Simulation summary

Q: What does DFT-PBEsol give for Al1 Br6 Ti1 (R-3)?
A: The lowest q = 0 optical phonon frequency ν_opt (minus sign if imaginary) is 68.44 cm^-1.

Task: estimate the DFT-PBEsol result for Mn1 S6 Y2 Zr1 (R3).
Answer: lowest q = 0 optical phonon frequency ν_opt (minus sign if imaginary) 84.84 cm^-1

Q: What does DFT-PBEsol give for Au2CuSn (Fm-3m)?
A: The lowest q = 0 optical phonon frequency ν_opt (minus sign if imaginary) is 79.92 cm^-1.

Task: estimate the DFT-HSE06 result for Al4 La2 Li3 Mg1 (P-4m2).
Answer: lowest q = 0 optical phonon frequency ν_opt (minus sign if imaginary) 74.48 cm^-1

Task: estimate the r2SCAN+D3(BJ) result for C6H2Cl2O4 (P21/c) (at 1.5 GPa).
Answer: lowest q = 0 optical phonon frequency ν_opt (minus sign if imaginary) 76.27 cm^-1

Task: estimate the MACE-MPA-0 (machine-learned potential) result for antiperovskite Ba3SnO (Pm-3m) (-1.5% uniaxial strain along [001]).
Answer: lowest q = 0 optical phonon frequency ν_opt (minus sign if imaginary) 42.28 cm^-1

Task: estimate the PET-OMat-S (machine-learned potential) result for Ba1 Mn1 P2 V1 (I-4m2).
Answer: lowest q = 0 optical phonon frequency ν_opt (minus sign if imaginary) 95.11 cm^-1

Q: What does vdW-DF2 give for F1 Nb1 O3 Rb2 (I4mm)?
A: The lowest q = 0 optical phonon frequency ν_opt (minus sign if imaginary) is -107.9 cm^-1.

Task: estimate the MACE-MPA-0 (machine-learned potential) result for Ge3 Hf1 Se12 Sn2 (P1).
Answer: lowest q = 0 optical phonon frequency ν_opt (minus sign if imaginary) 24.65 cm^-1

Task: estimate the SevenNet-0 (machine-learned potential) result for Ag1 Eu1 F1 S1 (P4/nmm).
Answer: lowest q = 0 optical phonon frequency ν_opt (minus sign if imaginary) 21.77 cm^-1

Q: What does PET-OMat-S (machine-learned potential) give for Sb4 Si3 (P-43m)?
A: The lowest q = 0 optical phonon frequency ν_opt (minus sign if imaginary) is 70.83 cm^-1.

Q: What does PET-OMAD-S (machine-learned potential) give for Au2CuIn (I4/mmm)?
A: The lowest q = 0 optical phonon frequency ν_opt (minus sign if imaginary) is 53.98 cm^-1.

Q: What does DFT-PBEsol give for ScAsS4 (I-4)?
A: The lowest q = 0 optical phonon frequency ν_opt (minus sign if imaginary) is 90.31 cm^-1.

Task: estimate the DFT-HSE06 result for CoFe7 (Fm-3m) (remark: doubtful).
Answer: lowest q = 0 optical phonon frequency ν_opt (minus sign if imaginary) 64.49 cm^-1

Q: What does MACE-MPA-0 (machine-learned potential) give for Ag1 Al1 Te2 (Pna21)?
A: The lowest q = 0 optical phonon frequency ν_opt (minus sign if imaginary) is 29.13 cm^-1.

Q: What does PET-MAD-S 1.6 (machine-learned potential) give for Cd2 S2 Se1 Zn1 (P3m1) (P = 6 GPa)?
A: The lowest q = 0 optical phonon frequency ν_opt (minus sign if imaginary) is 19.65 cm^-1.